Calculated properties

With r2SCAN+rVV10, we obtain for V2Au3P3 (C2/m, monoclinic) (remark: the magnetic order is undecided) a net spin moment of 0.0 μB/atom.
Calculations on ScZn2Ge3 (P6/mmm, hexagonal) with DFT-r2SCAN yield a net spin moment of 0.0 μB/atom.
Calculations on BaB4O7 (Pmn2_1, orthorhombic) with DFT-r2SCAN yield a net spin moment of 0.0 μB/atom.
Calculations on Fe4Be21B3 (R-3m, rhombohedral) with DFT-r2SCAN (remark: the magnetic order is undecided) yield a net spin moment of 0.1 μB/atom.
With DFT-r2SCAN, we obtain for Sn29Si5 (F-43m) a net spin moment of 0.0 μB/atom.
With DFT-r2SCAN, we obtain for ordered Sn0.75Si0.25 (P222_1, orthorhombic) a net spin moment of 0.0 μB/atom.
Calculations on MnAs2 (Pnnm) with DFT-r2SCAN yield a net spin moment of 0.0 μB/atom.
With r2SCAN+rVV10, we obtain for SnIrO4 (I4_1md, tetragonal) (remark: the magnetic order is undecided) a net spin moment of 0.2 μB/atom.
With DFT-r2SCAN, we obtain for GaSi3N5 (P6_3/m, hexagonal) a net spin moment of 0.0 μB/atom.
Calculations on Cs3Au3Bi2 (C2/m, monoclinic) with DFT-r2SCAN yield a net spin moment of 0.0 μB/atom.
With DFT-r2SCAN, we obtain for VO2 (I-4m2) a net spin moment of 0.0 μB/atom.
With DFT-r2SCAN, we obtain for Li4Ba4TiB30 (P4/m) a net spin moment of 0.0 μB/atom.
Calculations on NaReSiO6 (R-3, rhombohedral) with DFT-r2SCAN yield a net spin moment of 0.0 μB/atom.
Calculations on IrSb2O5 (P2_1/c, monoclinic) with r2SCAN+rVV10 (remark: the magnetic order is undecided) yield a net spin moment of 0.0 μB/atom.
With r2SCAN+rVV10, we obtain for Zr2(PO2F2)2(PO3F)(PO4)F (P2_1/m, monoclinic) a net spin moment of 0.0 μB/atom.
With DFT-r2SCAN, we obtain for Ti3W2B4C3 (P-6m2, hexagonal) a net spin moment of 0.0 μB/atom.
With DFT-r2SCAN, we obtain for RaGeF6 (F-43m, cubic) a net spin moment of 0.0 μB/atom.
With DFT-r2SCAN, we obtain for Fe3GaAl (R-3m, rhombohedral) a net spin moment of 1.3 μB/atom.
Calculations on Y2AlGe2 (Immm, orthorhombic) with DFT-r2SCAN yield a net spin moment of 0.0 μB/atom.
With DFT-r2SCAN, we obtain for Ba2AgC (R-3m, rhombohedral) (remark: the magnetic order is undecided) a net spin moment of 0.1 μB/atom.
With r2SCAN+U, we obtain for ZrV2O6 (Pnma, orthorhombic) (remark: the magnetic order is undecided) a net spin moment of 0.2 μB/atom.
Calculations on BaSrHfTiO6 (F-43m, cubic) with HSEsol yield a net spin moment of 0.0 μB/atom.
With r2SCAN+U, we obtain for majindeite (Mg2Mo3O8) a net spin moment of 0.0 μB/atom.
Calculations on ScTi3O6 (Ia-3, cubic) with DFT-r2SCAN (remark: the magnetic order is undecided) yield a net spin moment of 0.3 μB/atom.
Calculations on Li15Mn4O(PO4)3P4 (P2, monoclinic) with DFT-HSE06 yield a net spin moment of 0.0 μB/atom.
With DFT-r2SCAN, we obtain for Hf5MnSn3 (P6_3/mcm, hexagonal) (remark: the magnetic order is undecided) a net spin moment of 0.0 μB/atom.
Calculations on Ca3Y2Sb4 (P-1) with DFT-r2SCAN yield a net spin moment of 0.0 μB/atom.
With DFT-r2SCAN, we obtain for InWN3 (Pnma, orthorhombic) a net spin moment of 0.0 μB/atom.
With DFT-r2SCAN, we obtain for ScSi (Pmma, orthorhombic) a net spin moment of 0.0 μB/atom.
Calculations on ZnIn2SiN4 (Pc, monoclinic) with DFT-r2SCAN yield a net spin moment of 0.0 μB/atom.
Calculations on Li2YFe3Te6 (P-31m, trigonal) with DFT-r2SCAN yield a net spin moment of 0.0 μB/atom.
With r2SCAN+rVV10, we obtain for CuMg3SbF5 (P2_1, monoclinic) a net spin moment of 0.0 μB/atom.